Computed values

When the band of the Si-H stretch of SiH2 bonded to two Si (the lower in wavenumber of 2 such; one mode per cell) at the reacting site before the step Cl* + H* → HCl(g) (with both atoms from the first of two neighbouring top atoms that aren't dimerised (SiH-Cl and SiH-H); each site atom also has an outer H) on otherwise H-terminated Si(001)-2×1 (cell covering 2.4 square nanometres) is calculated with r²SCAN+rVV10, the mean length of the stretching bonds is 1.492 Å and the Cartesian force constant between the bond's two atoms (along the bond) is 15.9 eV/Å². We ran PBEsol on the band of the symmetric Si-Cl stretch of Cl bonded to Si (one mode per cell) at the reacting site after the step O-H* + Si2Cl6 → O-Si(SiCl3)Cl2* + HCl (SiCl3 = trichlorosilyl) on amorphous SiO2 with 4.1 OH per nm² (1.5 nm² cell) (remark: one small patch, and a learned potential made the glass; the product may have lower forms) and found that its mean length of the stretching bonds is 2.044 Å.